Sc-substituted polar orthorhombic Hf0.5Zr0.5O2 with Sc on 6.25% of cation sites and 1.56% of the O sites vacant to compensate it, (111) film, +3% biaxial strain, one Hf15Zr15Sc2O63 SQS by r2SCAN+rVV10 → CN_eff(Sc) 5.8, average bond length of Sc 2.138 Å, CN_eff(Hf) 6.5, average bond length of Hf 2.140 Å, CN_eff(Zr) 6.4, average bond length of Zr 2.148 Å
Sc-substituted polar orthorhombic ZrO2 with Sc on 6.25% of cation sites and 1.56% of the O sites vacant to compensate it, (111) film, -2% biaxial strain, one Zr30Sc2O63 SQS by r2SCAN+rVV10 → CN_eff(Sc) 6.3, average bond length of Sc 2.126 Å, CN_eff(Zr) 6.7, average bond length of Zr 2.129 Å, CN_eff(O) 3.4, average bond length of O 2.128 Å